DFT results

compound	case	theory	remark	result
a free-standing (-111) film of 2 cation layers cut from monoclinic (P21/c) HfO2	with 4 H2O taken up on each face per 44 Å² cell	r2SCAN+rVV10	not checked against measurements	ECoN in cation layer 1 from the surface (mean of both sides) 6.7
a free-standing (101) film of 6 cation layers cut from polar orthorhombic (Pca21) ZrO2	polar axis c, with 3 H2O taken up on each face and 1 × (H⁺ taken off on the positive face and H⁺ added on the negative face) per 37 Å² cell	r2SCAN+rVV10	not checked against measurements	effective coordination number in cation layer 1, counted from the positively polarized surface 6.1; effective coordination number in cation layer 2, counted from the positively polarized surface 7.1; effective coordination number in cation layer 3, counted from the positively polarized surface 6.8; effective coordination number in cation layer 4, counted from the positively polarized surface 6.7; effective coordination number in cation layer 5, counted from the positively polarized surface 6.6; effective coordination number in cation layer 6, counted from the positively polarized surface 6.4
polar o-phase (Pca21) Hf₀.₅Zr₀.₅O₂ (011) film with 12 layers of metal ions and vacuum on both sides	polarized along c, alternating planes of hafnium and zirconium, F⁻ attached to the positive face and fluorine substituted for oxygen on the negative face, 1 of each per 37 Å²	r2SCAN+rVV10	not checked against measurements	effective coordination number in cation layer 1, counted from the positively polarized surface 5.5; effective coordination number in cation layer 2, counted from the positively polarized surface 6.5; effective coordination number in cation layer 3, counted from the positively polarized surface 6.8; effective coordination number in cation layer 4, counted from the positively polarized surface 6.7; effective coordination number in cation layer 5, counted from the positively polarized surface 6.8; effective coordination number in cation layer 6, counted from the positively polarized surface 6.8